First-principles data

1. HfZrO4 (hafnium zirconate) [Pc], nearest-neighbor Al_Hf–Si_Hf pair, polar orthorhombic phase, Hf and Zr in alternate (001) planes, charge 0, spin 1/2, about C1 symmetry, nucleus: Hf with 7 O at 2.05 to 2.37 Å, 3.6 Å from the atom with the most spin: HSE06 (remark: a lower, rearranged state exists; the isotropic part lacks core polarization) Hf-177 isotropic HFCC -7.21 MHz, ¹⁷⁷Hf anisotropic hyperfine parameter b (A∥ = a + 2b) 0.71 MHz
2. NbN (niobium(III) nitride) [P-6m2], vacancy-mediated Bi diffusion, substituting for N, as a complex with a vacant N site: PBEsol on r²SCAN geometries (remark: not checked against measurements; an upper bound; activation energies built on it missed their lab check) Em in the (001) plane 3.79 eV, upper bound on the 3D migration barrier 4.73 eV, energy of the highest solute–vacancy exchange transition state above the lowest-energy solute–vacancy pair 3.16 eV
3. alpha-quartz silicon(IV) oxide, nearest-neighbor Ga_Si–S_O pair, charge +2, spin 1/2, about C1 symmetry, nucleus: S with 1 O at 1.58 Å and 1 Si at 2.35 Å, part of the defect and with the most spin: r²SCAN on HSE06 geometries Voronoi spin population of the atom 0.695 electrons
4. cubic La2O3 [Ia-3], interstitial Pd, with the pure elements as reservoirs: rev-vdW-DF2 with HSE06 band edges (remark: a lower state may be missing; not checked against measurements) formation energy (EF = Eg/2) 2.15 eV, thermodynamically stable charge state at EF = E_VBM + Eg/2 0.00 e
5. reaction Ir(C2H4)2(acac)* → Ir(C2H4)(acac)* + C2H4* on Ir(111) precovered with 7.4 Si per nm², 1.61 nm² cell, acac: acetylacetonate: optB88-vdW//rev-vdW-DF2 (remark: the same calculation in rev-vdW-DF2 missed its lab check on clean surfaces' barriers; the surface itself rearranges; the clean surface's value is doubtful; it binds differently on the clean surface) ΔEa,app (covered − clean), with gas-phase reference states -0.11 eV
6. aqueous conversion of [WCl2(OH)3(H2O)]⁻ (octahedral, triplet) to [WOCl2(OH)(H2O)]⁻ (trigonal bipyramidal, singlet), H₂O(l) used to balance the equation: ωB97M-V/SMD//B3LYP-D4 with no outer waters (remark: not checked against measurements) standard Gibbs energy change (ΔG°, 25 °C) 45.6 kJ mol⁻¹
7. BH2 adsorbed on Rh(211) precovered with 10.3 B per nm², 1.07 nm² cell: rev-vdW-DF2 (remark: this method missed its lab check on clean surfaces) formation energy (reference species: BH3(g), H2(g)) -2.32 eV, adsorption energy difference from the bare surface (positive if weaker) 0.27 eV
8. h-BN [P63/mmc], Be on B's site next to Be on B's site, at the measured lattice, charge 0, spin 1, about C1 symmetry, nucleus: B with 3 N at 1.42 to 1.44 Å, 1.42 Å from the atom with the most spin: r²SCAN on HSE06 geometries (remark: in a test radical the isotropic part was over 25% off the all-electron value) a_iso(¹¹B) -12.9 MHz, dipolar hyperfine coupling T of ¹¹B (A∥ = a_iso + 2T) 1.82 MHz
9. gas-phase abstraction Rh(MeCp)(chd) + NH2 → Rh(cyclo[C(CH2)CHCHCHCH])(chd) + NH3, chd: 1,3-cyclohexadiene: ωB97X-D3(BJ) entropy of the doublet transition state relative to the separated reactants at 298 K and 1 bar -148.5 J/(mol K), ZPE correction to the doublet barrier height measured from the isolated reactants -1.5 kJ mol⁻¹
10. amorphous In-Zn oxide (In:Zn = 1:2), O atom (bonded to 1 In and 3 Zn; 3.31 Å from the defect) at an O vacancy with one H 2.9 Å away (charge -1; as H on metal; the missing O was bonded to 1 In and 3 Zn; the metals nearest to the vacant site are Zn at 1.5 Å, Zn at 1.6 Å, Zn at 1.9 Å, In at 2.7 Å and In at 2.9 Å): LAK on r²SCAN geometries (remark: such values missed their lab check; a learned potential made the glass; metals trap two of the electrons, and in HSE06 such forms are almost never as stable as charge +1) electric quadrupole coupling constant C_Q of the O-17 nucleus -1.63 MHz
11. gaseous zirconium tetrachloride (ZrCl4), Cl atom (bonded to Zr; one of 4 alike), isolated molecule: all-electron r²SCAN ΔSCF on r²SCAN+rVV10 geometries (remark: its lab check passed, but lacked some of these elements) Cl 2p3/2 core-level shift (CLS) from the line of Cl bound to H in gas-phase HCl -1.36 eV
12. TiN(001)–amorphous SiO2–TiN(001) junction with O added at an areal density of 1.7 nm⁻², Ti atom (bonded to 4 N at 2.08 to 2.12 Å; 2.1 Å from the defect's centre; 2.1 Å into the electrode from the electrode's other outer plane) at an N vacancy (4.2 Å into the electrode from the electrode's outer plane) in a stack: LAK ΔSCF on r²SCAN geometries (remark: atoms' shifts narrowly missed their lab check; one small model of the interface) Ti 2p3/2 XPS peak position in binding energy (EF = 0, calibrated to one measured peak) 454.35 eV, Ti 2p CLS vs. the average BE in the defect-free electrode interior -0.62 eV
13. amorphous GaZnO_x (Ga/Zn = 1/1), O atom (bonded to 2 Ga and 2 Zn; 2.98 Å from the defect) at an O vacancy holding one H (charge +1; as H on metal; the missing O was bonded to 2 Ga and 1 Zn; nearest metals Ga at 1.8 Å, Zn at 2.0 Å, Ga at 3.1 Å, Ga at 3.5 Å and Zn at 3.6 Å): LAK on r²SCAN geometries (remark: such values missed their lab check; a learned potential made the glass) electric quadrupole coupling constant C_Q of the O-17 nucleus 1.89 MHz
14. ZrO2(-111) (monoclinic, hydroxylated, bridging OH at 4.5 nm⁻²), surface Zr atom (bonded to 6 O, and to S of the adsorbate; 1.6 Å below the adsorbate-free surface's top heavy atom) beside intact adsorbed PhSH, areal coverage of 0.75 per square nanometer: r²SCAN+rVV10 (remark: at best metastable, as a reacted form is lower) shortest Zr–O bond 2.01 angstrom, maximum Zr–O bond length 2.32 angstrom, length of the Zr-S bond to the adsorbed species 2.91 angstrom
15. SiCl2OCH3(ads) → SiClOCH3(ads) + Cl(ads) on HfSi(210) (Si termination, b < c < a setting): r²SCAN+rVV10//rev-vdW-DF2 (remark: the same calculation in rev-vdW-DF2 missed its lab check) activation energy from the adsorbed reactant 0.09 eV
16. α-aluminum(III) oxide [R-3c], nearest-neighbor C_O–C_O pair, charge 0, spin 1, about C1 symmetry, nucleus: Al with 5 O at 1.86 to 2.06 Å, 3.28 Å from the atom with the most spin: r²SCAN on HSE06 geometries (remark: the isotropic part lacks core polarization) ²⁷Al Fermi contact coupling A_iso 31.9 MHz, b(²⁷Al) = (A∥ − A_iso)/2 4.06 MHz
17. CO2* → CO* + O* on Ru(10-15) precovered with 8.9 O/nm², lateral cell area: 1.35 nm²: rev-vdW-DF2 (remark: not checked against measurements; the layer rearranges into a higher form than its reference, and a lower one may exist; the search may have missed a lower arrangement of the layer) reaction energy with each species adsorbed separately 0.15 eV
18. amorphous InZnO_x (In/Zn = 5/1), In atom (neighbours O at 2.09, 2.13, 2.18, 2.18 and 2.18 Å; H at 1.87 Å; nearest metal In at 3.13 Å; 1.87 Å from the defect) at an O vacancy with one H 3.7 Å away (charge -1; as H on metal; the missing O was bonded to 3 In; the metals nearest to the vacant site are In at 1.9 Å, In at 2.0 Å, In at 2.4 Å, In at 2.7 Å and Zn at 4.0 Å): r2SCAN (remark: not checked against measurements; a learned potential made the glass; the structure isn't a minimum in HSE06; it may ionize in a larger cell; metals trap two of the electrons, and in HSE06 such forms are almost never as stable as charge +1; without the cell's charged background, about 0.2 eV higher per unit of positive charge; with the core hole its sign may differ) In 1s XPS binding energy shift (initial-state approximation) referenced to the mean of all In sites in the defect-free film -0.59 eV, initial-state indium 1s core-electron binding energy minus that of the same atom without the defect -0.12 eV
19. wurtzite Al0.75Sc0.25N with O on 6.25% of the anion sites and compensating vacancies on 2.08% of the cation sites, (0001) film at +3% biaxial strain, one quasi-random Al35Sc12N45O3 cell: r²SCAN+rVV10 average length of bonds to Al 1.918 angstrom
20. amorphous In-Ga-Zn oxide (In:Ga:Zn = 4:1:1), O atom (bonded to 3 In; to 4 In without the defect; 3.20 Å from the defect) at an O vacancy holding two H (charge +2; as one H on metal and a hydroxyl; the missing O was bonded to 3 In; nearest metals In at 2.1 Å, In at 2.1 Å, In at 2.2 Å, In at 3.0 Å and In at 3.5 Å): r2SCAN (remark: not checked against measurements; a learned potential made the glass; the structure isn't a minimum in HSE06; without the cell's charged background, about 0.2 eV higher per unit of positive charge; with the core hole its sign may differ) O 1s XPS binding energy shift (initial-state approximation) referenced to the mean of all O sites in the defect-free film -0.10 eV, initial-state oxygen 1s core-electron binding energy minus that of the same atom without the defect 0.03 eV
21. hydrolytic cleavage of the silicon–oxygen bond of the SiO2 model compound Si(OH)2F-OSi(OH)3 by H2O in an aqueous medium, in water alone, 1 additional explicit solvent water, associative mechanism: LC-ωPBE-D3(BJ)/SMD//B3LYP-D4 (remark: this method missed its lab check) reactant-complex free energy at 25 °C, referenced to the free reactants 6.5 kJ mol⁻¹, relative Gibbs energy of TS1 (Si-O formation, 25 °C, separated reactants taken as zero) 45.3 kJ mol⁻¹, Gibbs energy change from the separated reactants to the first intermediate (adduct) at 25 °C 36.8 kJ mol⁻¹, Gibbs free energy of TS2 (2 H transfers) relative to the separated reactants at 25 °C 76.3 kJ mol⁻¹, relative Gibbs energy of the adduct INT2 (25 °C, separated reactants as zero) 55.4 kJ mol⁻¹, relative Gibbs energy of the post-reaction complex (25 °C, separated reactants as zero) 29.7 kJ mol⁻¹
22. reaction Mo(CH2CHCH2)Cp(CO)2* → Mo(CH2CHCH2)Cp(CO)* + CO* on Mo(111): harmonic transition-state theory on rev-vdW-DF2 (remark: this method missed its lab check on barriers; an adsorbate's ring lies on the surface, and has nearly left its metal) log10 of the reverse rate constant in s⁻¹ at 300 °C, per site at unit coverages 4.2
23. Si0.5Ge0.5(100) with OH on each dimer's Si and H on its Ge, on alternate sides of the row, with adsorbed Si2H6, molecular adsorption, coverage 0.82 nm⁻²: r²SCAN+rVV10 (remark: one random arrangement of the alloy; at best metastable, as a reacted form is lower in r2SCAN+rVV10) adsorption-induced vacuum level shift 0.15 eV
24. bilayer of a-HfO2 on top of a-Al2O3, interstitial H (charge -1; 4.7 Å into the amorphous Al2O3 from the interface; nearest its centre are H at 0.0 Å, Al at 1.8 Å and Al at 1.8 Å) in a stack: PBEsol on HSE06 geometries (remark: atoms' shifts narrowly missed their lab check; one small model of the interface) defect-induced chemical shift of the oxygen 1s binding energy (initial state, one atom, lower-valued of 2 environments at 2.5 Å from the defect centre) -0.18 eV, defect-induced chemical shift of the oxygen 1s binding energy (initial state, one atom, higher-valued of 2 environments at 2.5 Å from the defect centre) 0.13 eV, defect-induced chemical shift of the oxygen 1s binding energy (initial state, one atom, lower-valued of 2 environments at 2.7 Å from the defect centre) -0.26 eV, defect-induced chemical shift of the oxygen 1s binding energy (initial state, one atom, higher-valued of 2 environments at 2.7 Å from the defect centre) -0.08 eV, defect-induced Al 2p core-level binding energy shift (initial-state approximation, mean of 2 atoms at 2.7 Å from the defect centre) -0.06 eV, change in initial-state Al 2p binding energy caused by the defect at one atom 2.9 Å from its centre -0.12 eV